Computed values

formula	method	remark	thermodynamic energy threshold E_thr at 0 K [eV]
the gas-phase dissociative ionization e⁻ + TiCpF3 → TiCpF2 + F⁺ + 2 e⁻	r2SCAN-D4//ωB97X-D3(BJ)	not checked against measurements	23.14